Calculated properties

| Formula | Space group | Case | Theory | E_surf [J m-2] |
|---|---|---|---|---|
| HgCrTeO6 | C2/c | (112)-oriented surface | r²SCAN | 0.5 |
| Ag2HgGeTe4 | I-4 | (101)-oriented surface | r²SCAN | 0.2 |
| ScRu6P4 | P-6m2 | (21-31)-oriented surface | r²SCAN | 2.2 |
| Mg3In2Se6 | R3 | (11-23)-oriented surface | r²SCAN | 0.5 |
| Ca3SbN | Pm-3m | (110) surface | r2SCAN+rVV10 | 1.1 |
| benitoite-type BaSi4O9 | - | (11-22)-oriented surface | r²SCAN | 1.2 |
| AgZnGaTe3 | C222_1 | (301)-oriented surface | r²SCAN | 0.3 |
| ordered GaAs0.75P0.25 | P-43m | (311)-oriented surface | r2SCAN+rVV10 | 1.1 |
| Fe8Si | I4/mmm | (332)-oriented surface | r²SCAN | 2.3 |
| β-La | - | (100)-oriented surface | r²SCAN | 0.7 |
| Tc3Co4Si | I4/mmm | (001)-oriented surface | r²SCAN | 2.4 |
| CaLaGe2 | Amm2 | (001)-oriented surface | r²SCAN | 0.6 |